First-principles data

Mg2 O4 Sn1 in P4₁22, (103) facet by r²SCAN (remark: may be polar) => surface energy per unit area 1.73 J/m2